{"compound": "InAlSeS2", "space_group": "#36", "system": "at T = 600 K", "method": "r2SCAN+rVV10", "median speed (heat carriers along the worst direction) [km/s]": 1.5, "median lifetime (heat carriers along the worst direction) [ps]": 33}
{"compound": "K3Cr11S18", "space_group": "C2/m", "system": "at 600 K", "method": "r2SCAN", "median speed (heat carriers along the worst direction) [km/s]": 1.9, "median lifetime (heat carriers along the worst direction) [ps]": 7.8}
{"compound": "RhTe6I3", "space_group": "#167", "system": "at T = 300 K", "method": "r2SCAN+rVV10", "median speed (heat carriers along the best direction) [km/s]": 1.0, "median lifetime (heat carriers along the best direction) [ps]": 7.5}
{"compound": "AgMg(CO3)2", "space_group": "#2", "system": "at T = 300 K", "method": "r2SCAN", "median speed (heat carriers along the worst direction) [km/s]": 1.8, "median lifetime (heat carriers along the worst direction) [ps]": 7.5}